| compound | symmetry | case | method | result |
|---|---|---|---|---|
| Ag<sub>3</sub>TeSe<sub>3</sub>Br | R3m | - | DFT-r2SCAN | lattice constant a 8.163 Å; unit-cell edge length c 11.90 Å |
| Co3Cu | P-6m2 | - | DFT-PBEsol | density of states N(E) averaged over approximately E<sub>F</sub> ± 0.4 eV 0.973 states/eV per atom; near-E<sub>F</sub> spin polarization -50.36 %; largest local spin magnetic moment μ<sub>spin</sub> 1.619 Bohr magnetons |
| CuHfP2 | P4/nmm | (101) surface, 9.9 Å film | r²SCAN+SOC | E<sub>surf</sub> 1.33 J/m² |
| VTaO<sub>5</sub> | Pnma | As<sub>O</sub> (site 1 of 4), 1/20 substitution | DFT-r2SCAN | lattice constant a 12.02 Å; b-axis lattice constant 5.593 Å; unit-cell edge length c 7.087 Å; mean dopant-site bond length (CN = 2) 2.465 Å; volume change per atom 3.234 % |
| Pd<sub>5</sub>CrP | P4/mmm | neutral P<sub>Cr</sub>, 28 atoms/cell | HISS | density of states N(E) averaged over approximately E<sub>F</sub> ± 0.4 eV 0.245 states/eV per atom; near-E<sub>F</sub> spin polarization 32.55 %; cell spin magnetic moment 12 Bohr magnetons; largest local spin magnetic moment μ<sub>spin</sub> 3.981 Bohr magnetons |
| HfNbTi3C5 | R3m | W substituting for Ti (site 3 of 3), 1 in 12 | DFT-r2SCAN | substitution energy 1.78 eV |
| NbRb<sub>2</sub>F<sub>6</sub> | P-3m1 | Cl<sub>F</sub>, 1/18 substitution | AM05 | density of states N(E) averaged over approximately E<sub>F</sub> ± 0.4 eV 0.884 states/eV per atom |
| TiZrMgO<sub>5</sub> | Cmc2<sub>1</sub> | Sb<sub>Ti</sub>, 1/6 substitution | DFT-r2SCAN | cell spin magnetic moment 1 Bohr magnetons; largest local spin magnetic moment μ<sub>spin</sub> 0.165 Bohr magnetons |